(101) Sc₂Pt₃Si₅ surface in Ibam, no. 72; r²SCAN (remark: on (101), S next to Sc and Si, H to Pt and Sc); r2SCAN dissociative adsorption energy of H₂S (adjacent fragments): -0.95 eV
ScNiRu in Imma, (101) surface; r²SCAN (remark: on (101), S next to Ni and Sc, H to Ru and Sc); r2SCAN dissociative adsorption energy of H₂S (adjacent fragments): -3.20 eV